| Formula | Symmetry | System | Functional | Remark | Computed energy gap [eV] | experiment |
|---|---|---|---|---|---|---|
| TaRuRhGa | I-4m2 | (100) surface, 6.2 Å film | HISS | - | 0.0 | - |
| Ba6MgPbO2 | Fm-3m | - | r2SCAN+D3(BJ) | - | 0.0 | - |
| Y7Pd2S2 | Imm2 | (010) surface, 7.4 Å film | HISS | - | 0.0 | - |
| potassium hexafluoroarsenate(V) | R-3m | (11-20) facet, 3.7-Å-thick slab | PBEsol | - | 5.8 | - |
| (10-10)-oriented CuPtF6 surface | R-3 | 7.2-Å-thick slab | HSE06 | - | 0.7 | - |
| Ca4MoW2SeO16 | P2 | - | HSE12s | - | 5.3 | - |
| (110)-oriented Bi2Ge2O7 surface | C2/m | 17.0-Å-thick slab | HSE12 | - | 3.8 | - |
| HgZn4S3Te2 | Cm | (010) surface, 8.1 Å film | PBEsol | - | 1.8 | - |
| InGa2AlP3N | Cm | - | HSE06 | - | 0.7 | - |
| RbNa2Bi | Fm-3m | (110) surface, 16.9 Å film | HSE06 | - | 0.3 | - |
| NiSb2 | Pa-3 | (001) surface, 12.4 Å film | HSE12s | - | 0.0 | - |
| Ca4BiTe2Br | I4/mmm | - | HISS+SOC | - | 1.7 | - |
| (010)-oriented IrCoNiAl3 surface | Amm2 | 4.1-Å-thick slab | HSE06 | - | 0.0 | - |
| α-cristobalite SiO2 | P41212 | (001) surface, 12.3 Å film | HSE06 | - | 5.5 | bulk SiO2 (amorphous): band gap = 8.9 eV (approximate) |
| Mg4Mn3CdS4Te4 | Cm | - | r2SCAN | - | 1.9 | - |
| Mg3Au2InGe3 | Cm | - | HSE06 | - | 0.0 | - |
| (10-10)-oriented BaRuV2O8 surface | P-3m1 | 4.8-Å-thick slab | HSE06 | - | 1.3 | - |
| (110)-oriented FeCo4Al3 surface | P4/mmm | 4.0-Å-thick slab | HSE06 | - | 0.0 | - |
| Pb2GeBr6 | P-31m | two-dimensional structure, N = 4 layers | HSE06 | - | 3.0 | - |
| (111)-oriented MoZn3 surface | Pm-3m | 6.6-Å-thick slab | r2SCAN | - | 0.0 | - |
| Sn5BiSe6 | C2/m | - | HSE06 | - | 0.0 | - |
| (110)-oriented anatase titanium(IV) oxide surface | - | 4.0-Å-thick slab | HSE06 | - | 3.4 | bulk TiO2 (anatase, I41/amd): band gap = 3.2 eV (bulk value) |
| Sn2Mo2S5Se3 | Cm | two-dimensional structure, layer number N = 1 | TM | - | 0.4 | - |
| Mn3CoSe4 | P-43m | - | HSE06 | not the ground state; doubtful | 2.0 | - |
| (11-20)-oriented Mo2AlC surface | R3m | 9.0-Å-thick slab | HISS | - | 0.0 | - |
| Fe4Co3Pd | I4/mmm | (100) surface, 9.6 Å film | HSE06 | - | 0.0 | - |
| La2AgSi | - | (010) slab, slab thickness of about 9 Å, indexed in the ordered cell, Ag atoms nearest the surface replaced with Cu | HISS+SOC | - | 0.0 | - |
| Mg2Au3Bi | P4/mmm | (101) surface, 9.5 Å film | PBEsol | - | 0.0 | - |
| Cu2O | Cmcm | (100) surface, 3.7 Å film | r2SCAN | - | 1.2 | bulk Cu2O (Pn-3m): band gap = 2.2 eV (direct) |
| RbFeS2 | C2/c | - | r2SCAN | - | 0.0 | - |
| rubidium hexaiodopalladate(IV) | I4/m | (101) facet, 12.7-Å-thick slab | LAK | - | 0.7 | - |
| Rb2TeO2F4 | - | (110) slab, t_film ≈ 10 Å, surface ∥ parent {10-10}_hex, Cs replacing the outermost Rb | HISS | - | 6.1 | - |